Computed values

W impurity at the (20-21) symmetric tilt boundary with [1-210] tilt axis in hexagonal close-packed Ru, most compressed Ru substitutional site, solute coverage 1/0.72 nm⁻² / r2SCAN (remark: this method missed its lab check) / E_seg vs. substitutional solute in bulk Ru (E_seg < 0: segregation favored) 0.08 eV